Calculations on an O atom (bonded to 4 In at 2.11 to 2.28 Å) (the higher in coupling of 2 such) in amorphous In-Zn-O with In:Zn = 2:1 (quenched sample no. 4, free of defects) with HSE06 on r2SCAN geometries (remark: such values missed their lab check; a learned potential made the glass) yield a quadrupole coupling C_Q of ¹⁷O of 2.08 MHz.
With PBEsol on rescaled r2SCAN geometries, we obtain for an interstitial I atom in TiAlN2 [I41/amd] (I kicks out one N and occupies its site, HI and H2 partial pressures of 1 bar each, neglecting compound formation) (remark: not checked against measurements; the small cell strains the interstitial, raising its energy) a log10 of the solubility in I atoms per host atom (100 °C) of -189.6, a log10 of the solubility in I atoms per host atom (400 °C) of -107.6 and a log10 of the solubility in I atoms per host atom (800 °C) of -69.4.
Calculations on an O vacancy near the interface of SiO2 on Si0.5Ge0.5(001) strained to Si (0.9 Å into the Si0.5Ge0.5 from interface 1, total charge 0, reaction: Si-Si + H2O → Si-OH + H-Si) with HSE (remark: one path at one site in one model; the bonds that change differ from those named; the reactants have a lower arrangement; not checked against measurements) yield a forward barrier of 0.30 eV and a reaction energy (final less initial state) of -1.14 eV.
With r2SCAN on HSE06 geometries, we obtain for Zn on Al's site next to Zn on Al's site in α-Al2O3 [R-3c] (charge +1, spin 3/2, about C1 symmetry, nucleus: Zn with 6 O at 1.92 to 2.14 Å, part of the defect, 2.05 Å from the atom with the most spin) (remark: the ground state is unsure) a quadrupole coupling eQVzz/h of ⁶⁷Zn of 16.4 MHz and a net spin on the atom (in its Voronoi cell) of 0.177 electrons.